Simulation summary

We ran DFT-LDA on PtNiCuAl3 in P4mm and found that its density of states within about 0.2 eV of the Fermi energy is 0.297 states/eV per atom.
We ran DFT (PBE) on Cu2InAlO4 in P-3m1 and found that its calculated lowest direct bandgap is 1.218 eV.
We ran DFT (PBEsol) on a neutral S-on-W antisite in a sheet of ReMoW2S8 (36-atom cell, from the pure elements) and found that its E_form is 3.9 eV.
When a rhombohedral Cd₂AsCl(11-20) slab in R3m (4.4 Å film) is calculated with r2SCAN meta-GGA, the calculated energy band gap is 2.2 eV.
We ran PBE+D4 on Bi substituting for S (site 1 of 3) in In4SeS3 in Pm (1 in 12) (remark: doubtful: it includes the strain energy of another functional's geometry) and found that its ΔE_sub is 2.6 eV.
We ran r2SCAN meta-GGA on trigonal ordered Mg₀.₁₂₅Zn₀.₈₇₅S₀.₇₅Se₀.₂₅ in P3m1 and found that its a-axis length is 3.880 Å and its cell parameter along the c axis is 25.39 Å.
When a Zn(Cd) center in tetragonal Li₂CdGeSe₄ in I-42m (1 in 5) is calculated with WC (remark: doubtful: it includes the strain energy of another functional's geometry), the ΔE_sub is -0.1 eV.
When monoclinic Sn₂PtSSe₅ in Cm is calculated with HSE06 hybrid DFT, the calculated lowest direct bandgap is 1.789 eV.
We ran r2SCAN meta-GGA on a neutral V(Ge) center (next to 1 C) in rhombohedral Ge₃C in R3m (28-atom cell) and found that its density of states within about 0.4 eV of the Fermi energy is 0.157 states/eV per atom.
We ran HSE06@PBE on ZrSnS2Se2 in P3m1 and found that its calculated widest gap in the density of states around EF is 1.254 eV and its calculated energy gap between occupied and unoccupied states is 1.254 eV.
We ran r2SCAN+rVV10 on monoclinic Ca₄SnPbO₈ in P2/m and found that its GH is 66.02 GPa, its VRH-averaged elastic modulus E is 169.1 GPa, its Γ-point frequency of the computational cell's topmost phonon branch is 609.1 cm-1, its mixing energy relative to Ca₂PbO₄ and Ca₂SnO₄ in the Pbam structure is 3.907 meV/atom, its VRH Poisson's ratio is 0.281 and its longitudinal sound velocity vl (polycrystalline) is 6.281 km s⁻¹.
When the (111) surface of C in Fd-3m (16.4 Å film, hydrogen-capped) is calculated with DFT (PBEsol), the ionization energy is 3.5 eV.
We ran DFT (PBE) on an O(N) center (next to 2 In and 4 Sc) in monoclinic ordered Sc₀.₈In₀.₂N in C2/m (1 in 15) and found that its a-axis length is 10.66 Å, its lattice constant b is 3.223 Å, its cell parameter along the c axis is 7.879 Å, its avg. dopant–NN distance (6 neighbors) is 2.334 Å and its atomic volume change ΔΩ/Ω0 is -0.145 %.
We ran DFT (PBEsol) on a rhombohedral RuRh(11-20) slab in R-3m (6.7 Å film) and found that its workfunction is 4.5 eV.
When the (11-20) surface of RuIrSi4 in R-3m (3.8 Å film) is calculated with DFT (PBEsol), the workfunction is 4.8 eV.
In experiments on SiO2 (amorphous), the ionisation energy is 9.4 eV. When an orthorhombic SiO₂(100) slab in Pna2₁ (10.2 Å film) is calculated with DFT (PBE), the ionization energy is 6.9 eV.
We ran DFT (PBEsol) on the (10-10) surface of 4H-SiC in P63mc (10.7 Å film, hydrogen-capped) and found that its ionization energy is 5.0 eV.
We ran GFN1-xTB (tight binding) on monoclinic ordered Al₀.₅In₀.₅P in Cm and found that its mixing energy relative to InP and AlP in the P63mc structure is -217.1 meV/atom.
When a rhombohedral Pt₂Bi₃Sb(0001) slab in R-3 (7.9 Å film) is calculated with DFT-LDA, the calculated energy band gap is 0.0 eV.
When the (001) surface of HfGeO4 in I41/a (7.8 Å film) is calculated with DFT (PBEsol), the calculated lowest direct bandgap is 3.905 eV.
When a neutral N interstitial in WRuN2 in P3m1 (32-atom cell, from the pure elements) is calculated with DFT (PBE), the E_form is 4.8 eV.
We ran DFT (PBE) on a tetragonal ordered Sn₀.₅Ge₀.₅O₂(110) slab in I4₁md (6.9 Å film) and found that its EA is 6.3 eV.
We ran r2SCAN+D3(BJ) on a two-dimensional (2D) nanosheet of tetragonal PbF₄ in I4/mmm (2 layers) and found that its mean NN distance is 2.043 Å, its thickness between the outermost atoms is 7.838 Å and its mean interlayer spacing ⟨d⟩ is 3.932 Å.
When WVS4 in P-6m2 is calculated with WC, the density of states within about 0.4 eV of the Fermi energy is 0.352 states/eV per atom, the spin polarisation of the electronic states near the Fermi level is -11.83 % and the largest local spin magnetic moment μ_spin is 0.435 Bohr magnetons.